Simulation summary

formula	space group	theory	result
K2NaSnAs2	Ibam	r²SCAN+rVV10	Fermi-level DOS projected onto Sn 5s orbitals (per eV per Sn atom) 0.37; Fermi-level DOS projected onto Sn 5p orbitals (per eV per Sn atom) 0.062; Fermi-level DOS projected onto As 4s orbitals (per eV per As atom) 0.017; Fermi-level DOS projected onto As 4p orbitals (per eV per As atom) 0.40
Ba2LaTi3O9	#65	r²SCAN+U	Fermi-level DOS projected onto Ba 5d orbitals (per eV per Ba atom) 0.020; Fermi-level DOS projected onto La 5d orbitals (per eV per La atom) 0.033; Fermi-level DOS projected onto La 4f orbitals (per eV per La atom) 0.039; Fermi-level DOS projected onto Ti 3d orbitals (per eV per Ti atom) 0.66; Fermi-level DOS projected onto O 2p orbitals (per eV per O atom) 0.020
CuAg3Zn4	#123	r²SCAN	Fermi-level DOS projected onto Cu 3d orbitals (per eV per Cu atom) 0.062; Fermi-level DOS projected onto Ag 4d orbitals (per eV per Ag atom) 0.034; Fermi-level DOS projected onto Zn 3d orbitals (per eV per Zn atom) 0.005
La3Rh2Ge4	#12	r²SCAN	Fermi-level DOS projected onto La 5d orbitals (per eV per La atom) 0.64; Fermi-level DOS projected onto La 4f orbitals (per eV per La atom) 0.075; Fermi-level DOS projected onto Rh 4d orbitals (per eV per Rh atom) 0.36; Fermi-level DOS projected onto Ge 4s orbitals (per eV per Ge atom) 0.023; Fermi-level DOS projected onto Ge 4p orbitals (per eV per Ge atom) 0.22
YTa2CrC4	#63	r²SCAN	Fermi-level DOS projected onto Y 4d orbitals (per eV per Y atom) 0.16; Fermi-level DOS projected onto Ta 5d orbitals (per eV per Ta atom) 0.33; Fermi-level DOS projected onto Cr 3d orbitals (per eV per Cr atom) 0.57; Fermi-level DOS projected onto C 2p orbitals (per eV per C atom) 0.13
LaNi2Al9	#191	r²SCAN	Fermi-level DOS projected onto La 5d orbitals (per eV per La atom) 1.24; Fermi-level DOS projected onto La 4f orbitals (per eV per La atom) 0.19; Fermi-level DOS projected onto Ni 3d orbitals (per eV per Ni atom) 0.35; Fermi-level DOS projected onto Al 3p orbitals (per eV per Al atom) 0.19
LaMgAu4Sn2	R-3m	r²SCAN	Fermi-level DOS projected onto La 5d orbitals (per eV per La atom) 0.61; Fermi-level DOS projected onto La 4f orbitals (per eV per La atom) 0.11; Fermi-level DOS projected onto Au 5d orbitals (per eV per Au atom) 0.063; Fermi-level DOS projected onto Sn 5s orbitals (per eV per Sn atom) 0.049; Fermi-level DOS projected onto Sn 5p orbitals (per eV per Sn atom) 0.43
Y2Ag2Ge3	#63	r²SCAN	Fermi-level DOS projected onto Y 4d orbitals (per eV per Y atom) 0.42; Fermi-level DOS projected onto Ag 4d orbitals (per eV per Ag atom) 0.045; Fermi-level DOS projected onto Ge 4s orbitals (per eV per Ge atom) 0.022; Fermi-level DOS projected onto Ge 4p orbitals (per eV per Ge atom) 0.17
ScTa2Co9	#166	r²SCAN	Fermi-level DOS projected onto Sc 3d orbitals (per eV per Sc atom) 0.66; Fermi-level DOS projected onto Ta 5d orbitals (per eV per Ta atom) 0.89; Fermi-level DOS projected onto Co 3d orbitals (per eV per Co atom) 0.96
Nb2Co3Ir3	#47	r²SCAN	Fermi-level DOS projected onto Nb 4d orbitals (per eV per Nb atom) 0.33; Fermi-level DOS projected onto Co 3d orbitals (per eV per Co atom) 0.70; Fermi-level DOS projected onto Ir 5d orbitals (per eV per Ir atom) 0.45
Mg2Ni3IrSi4	#115	r²SCAN	Fermi-level DOS projected onto Ni 3d orbitals (per eV per Ni atom) 0.30; Fermi-level DOS projected onto Ir 5d orbitals (per eV per Ir atom) 0.30; Fermi-level DOS projected onto Si 3p orbitals (per eV per Si atom) 0.32
LaOsSi	#129	r²SCAN	Fermi-level DOS projected onto La 5d orbitals (per eV per La atom) 1.16; Fermi-level DOS projected onto La 4f orbitals (per eV per La atom) 0.079; Fermi-level DOS projected onto Os 5d orbitals (per eV per Os atom) 0.50; Fermi-level DOS projected onto Si 3p orbitals (per eV per Si atom) 0.22
YbAuSi	#44	r²SCAN	Fermi-level DOS projected onto Yb 5d orbitals (per eV per Yb atom) 0.45; Fermi-level DOS projected onto Yb 4f orbitals (per eV per Yb atom) 0.66; Fermi-level DOS projected onto Au 5d orbitals (per eV per Au atom) 0.055; Fermi-level DOS projected onto Si 3p orbitals (per eV per Si atom) 0.19
Ag4Zn2Ga5	#12	r²SCAN	Fermi-level DOS projected onto Ag 4d orbitals (per eV per Ag atom) 0.052; Fermi-level DOS projected onto Zn 3d orbitals (per eV per Zn atom) 0.008; Fermi-level DOS projected onto Ga 4s orbitals (per eV per Ga atom) 0.092; Fermi-level DOS projected onto Ga 4p orbitals (per eV per Ga atom) 0.32
Sr3Au4Bi4	#71	r²SCAN+rVV10	Fermi-level DOS projected onto Sr 4d orbitals (per eV per Sr atom) 0.17; Fermi-level DOS projected onto Au 5d orbitals (per eV per Au atom) 0.063; Fermi-level DOS projected onto Bi 6s orbitals (per eV per Bi atom) 0.026; Fermi-level DOS projected onto Bi 6p orbitals (per eV per Bi atom) 0.34
HoPdSn	#189	r²SCAN	Fermi-level DOS projected onto Ho 5d orbitals (per eV per Ho atom) 0.39; Fermi-level DOS projected onto Pd 4d orbitals (per eV per Pd atom) 0.13; Fermi-level DOS projected onto Sn 5s orbitals (per eV per Sn atom) 0.033; Fermi-level DOS projected onto Sn 5p orbitals (per eV per Sn atom) 0.24
Zr5Mn7	#2	r²SCAN	Fermi-level DOS projected onto Zr 4d orbitals (per eV per Zr atom) 0.91; Fermi-level DOS projected onto Mn 3d orbitals (per eV per Mn atom) 0.54
NiRh4Zn5	#123	r²SCAN	Fermi-level DOS projected onto Ni 3d orbitals (per eV per Ni atom) 0.51; Fermi-level DOS projected onto Rh 4d orbitals (per eV per Rh atom) 0.64; Fermi-level DOS projected onto Zn 3d orbitals (per eV per Zn atom) 0.019
Ce2InGe2	#127	r²SCAN	Fermi-level DOS projected onto Ce 5d orbitals (per eV per Ce atom) 0.47; Fermi-level DOS projected onto Ce 4f orbitals (per eV per Ce atom) 0.55; Fermi-level DOS projected onto In 5s orbitals (per eV per In atom) 0.16; Fermi-level DOS projected onto In 5p orbitals (per eV per In atom) 0.15; Fermi-level DOS projected onto Ge 4s orbitals (per eV per Ge atom) 0.039; Fermi-level DOS projected onto Ge 4p orbitals (per eV per Ge atom) 0.15
Ba8IrPdAu2	#10	r²SCAN	Fermi-level DOS projected onto Ba 5d orbitals (per eV per Ba atom) 0.47; Fermi-level DOS projected onto Ir 5d orbitals (per eV per Ir atom) 0.11; Fermi-level DOS projected onto Pd 4d orbitals (per eV per Pd atom) 0.042; Fermi-level DOS projected onto Au 5d orbitals (per eV per Au atom) 0.015
Sc3Ru3Sn2Si	#189	r²SCAN	Fermi-level DOS projected onto Sc 3d orbitals (per eV per Sc atom) 0.27; Fermi-level DOS projected onto Ru 4d orbitals (per eV per Ru atom) 0.39; Fermi-level DOS projected onto Sn 5s orbitals (per eV per Sn atom) 0.008; Fermi-level DOS projected onto Sn 5p orbitals (per eV per Sn atom) 0.17; Fermi-level DOS projected onto Si 3p orbitals (per eV per Si atom) 0.049
TiPdCd	#129	r²SCAN	Fermi-level DOS projected onto Ti 3d orbitals (per eV per Ti atom) 0.79; Fermi-level DOS projected onto Pd 4d orbitals (per eV per Pd atom) 0.26; Fermi-level DOS projected onto Cd 4d orbitals (per eV per Cd atom) 0.006
La3SnO	C2/m	r²SCAN+rVV10	Fermi-level DOS projected onto La 5d orbitals (per eV per La atom) 0.80; Fermi-level DOS projected onto La 4f orbitals (per eV per La atom) 0.072; Fermi-level DOS projected onto Sn 5s orbitals (per eV per Sn atom) 0.010; Fermi-level DOS projected onto Sn 5p orbitals (per eV per Sn atom) 0.17; Fermi-level DOS projected onto O 2p orbitals (per eV per O atom) 0.037
LaMgPd2Ga	#119	r²SCAN	Fermi-level DOS projected onto La 5d orbitals (per eV per La atom) 0.81; Fermi-level DOS projected onto La 4f orbitals (per eV per La atom) 0.11; Fermi-level DOS projected onto Pd 4d orbitals (per eV per Pd atom) 0.19; Fermi-level DOS projected onto Ga 4s orbitals (per eV per Ga atom) 0.091; Fermi-level DOS projected onto Ga 4p orbitals (per eV per Ga atom) 0.69